First-principles data

Calculations on the reaction [C5H4N]* + HfCp2Me2 → Me* + [C5H4N]Hf(C5H5)2Me* (HfCp2Me2 = bis(cyclopentadienyl)dimethylhafnium) at a full inhibitor layer of pyridine (bound by pyridine → C5H4N* + ½ H2; 4.7 per nm²), less one molecule per cell, on bare W(110) slab (1.48 nm² cell) with r2SCAN+rVV10 (remark: not checked against measurements; from a constrained structure, not a true saddle) yield a saddle-point energy relative to the isolated reactants of 0.61 eV and an activation barrier from the adsorbed state of 1.86 eV.
Calculations on the reaction [C4H9O3P]H* + MoCl5 → [C4H9O3P]MoCl4* + HCl at a full inhibitor layer of butylphosphonic acid (bound by BuPO3H2 + OH* → PC4H10O3* + H2O; 3.4 per nm²) on amorphous SiO2 with 4.1 OH per nm² (1.45 nm² cell) with optB88-vdW//r2SCAN+rVV10 (remark: not checked against measurements; an unconfirmed saddle; one patch of a glass that a learned potential made; the slab has a lower form) yield a saddle-point energy relative to the isolated reactants of -0.21 eV and an activation barrier from the adsorbed state of 0.76 eV.
Calculations on the reaction Ru(cymene)(chd) → C16H21Ru* + H* (by C-H scission; Ru(cymene)(chd) = (1,3-cyclohexadiene)(p-cymene)ruthenium) on Cu2O(100) with 5.6 bridging OH per nm² (a model of copper's native oxide) (1.43 nm² cell) with HSE06-D3(BJ)//r2SCAN+rVV10 (remark: r2SCAN+rVV10 missed its lab check on barriers; a lower path may exist) yield a saddle-point energy relative to the isolated reactants of 0.29 eV.
Calculations on the reaction [C2F3O2]* + HfCp(NMe2)3 → NMe2* + [C2F3O2]Hf(C5H5)(NMe2)2 (HfCp(NMe2)3 = (cyclopentadienyl)tris(dimethylamido)hafnium) at a full inhibitor layer of CF3COOH (bound by CF3COOH + NH2* → C2O2F3* + NH3; 3.4 per nm²), less one molecule per cell, on non-crystalline Si3N4 with 4.3 surface NH2 and 4.3 surface NH per square nanometer (1.16 nm² cell) with HSE06-D3(BJ)//r2SCAN+rVV10 (remark: not checked against measurements; a higher saddle may lie on the way; an unconfirmed saddle; its edge-sharing tetrahedra may be unusually reactive; one patch of a glass that a learned potential made; the slab has a lower form) yield a saddle-point energy relative to the isolated reactants of 2.47 eV and an activation barrier from the adsorbed state of 3.41 eV.
Calculations on the reaction [C2H5O]* + Hf(MeCp)2Me(OMe) → Me* + [C2H5O]Hf(MeCp)2(OMe) (Hf(MeCp)2Me(OMe) = methoxo(methyl)bis(methylcyclopentadienyl)hafnium) at a full inhibitor layer of ethanol (bound by EtOH → C2H5O* + ½ H2; 4.7 per nm²), less one molecule per cell, on bare Cu(111) slab (1.48 nm² cell) with r2SCAN+rVV10 (remark: not checked against measurements; a higher saddle may lie on the way; an unconfirmed saddle) yield a saddle-point energy relative to the isolated reactants of 0.20 eV and an activation barrier from the adsorbed state of 1.15 eV.
With optB88-vdW//r2SCAN+rVV10, we obtain for the reaction RuO4 → RuO4* (between the inhibitors) at a full inhibitor layer of CF3COOH (bound by CF3COOH → C2O2F3* + ½ H2; 6.3 per nm²), less one molecule per cell, on bare Ru(0001) slab (1.57 nm² cell) (remark: not checked against measurements; the inhibitors move aside, over an unknown barrier; the top may be a constrained point on the way into the layer) a saddle-point energy relative to the isolated reactants of 0.60 eV and an activation barrier from the adsorbed state of 0.92 eV.
Calculations on the reaction HBpin → B(pin)* + H* (HBpin = pinacolborane) on amorphous Al2O3 with 7.2 OH/nm² (1.11 nm² cell) with optB88-vdW//r2SCAN+rVV10 (remark: r2SCAN+rVV10 missed its lab check on barriers; one patch of a glass that a learned potential made; the slab has a lower form) yield a saddle-point energy relative to the isolated reactants of -0.57 eV.
Calculations on the reaction O-H* + HfCl4 → O-HfCl3* + HCl at a full inhibitor layer of trimethoxy(propyl)silane (bound by Si(nPr)(OMe)3 + H* → SiC5H13O2* + CH4O; 2.5 per nm²), less one molecule per cell, on amorphous HfO2 with 6.7 OH/nm² (1.19 nm² cell) with optB88-vdW//r2SCAN+rVV10 (remark: not checked against measurements; one patch of a glass that a learned potential made) yield a saddle-point energy relative to the isolated reactants of -1.02 eV, an activation barrier from the adsorbed state of 0.78 eV, a ΔETS = ETS(with inhibitor) − ETS(without inhibitor), best site on each surface of 0.48 eV, a reaction energy from the separated reactants to the adsorbed products of -1.51 eV and a net reaction energy with reactants and products at infinite separation of -1.04 eV.